First-principles data

Crystal  Symmetry  Case  experiment  Method  Remark  Result
AlGa₂ScN₄  Cmmm  +3% biaxial strain in the (010) plane, other dimensions held  -  GW (G₀W₀@r2SCAN)  -  calculated bandgap 1.10 eV
Cs2OsO2F4  C2/m  -  -  DFT-PBEsol  doubtful  electron effective mass m* 3.77 m_0
MgCu₂I₄  I4̄2m  -  -  DFT-PBEsol  -  mass per unit volume 5.024 g cm⁻³; avg. NN distance rNN 2.608 Å; cell length a 6.015 Å; length of lattice vector c 12.04 Å; mean distance between the magnesium site and the 4 closest atoms 2.741 Å
TiCdLiNaO₄  I4̄  -  -  DFT-r2SCAN  -  heat of formation -2.33 eV per atom
HgInI  F-43m  -  -  RPA@r2SCAN  -  heat of formation -0.34 eV per atom
Al₃InP₂As₂  R3m  +1% biaxial strain in the (0001) plane  -  DFT-PBEsol  -  static εr 12.0
L12 Ni₃Mn  -  +1.6% biaxial strain in the (001) plane, other dimensions held  unstrained Ni3Mn (Cu3Au type, ordered, Pm-3m): ordered moment = 3.18 μB (for Mn, 298 K, neutron diffraction)  HSE12s  -  N(E) within ~0.2 eV of EF 0.348 states/eV per atom; spin polarization P close to the Fermi level -23.08 %; largest local spin magnetic moment μ_spin 4.259 Bohr magnetons
In3GaAs2P2  Pmm2  -  -  PET-OMAD-S (machine-learned potential)  -  isotropic average of the lattice thermal conductivity tensor at 300 K 18.41 W/mK; average κL at 300 K (isotopically pure) 18.47 W/mK